Computed values

Q: What does harmonic transition-state theory on optB88-vdW//rev-vdW-DF2 give for the reaction Si2H6* → SiH3SiH2* + H* on Ru(0001) precovered with 5.9 Cl per nm² (1.02 nm² cell) (remark: the same calculation in rev-vdW-DF2 missed its lab check on clean surfaces' barriers)?
A: The log₁₀ of the reaction probability per gas-surface collision at 300 °C, without blocking by the layer is 0.0.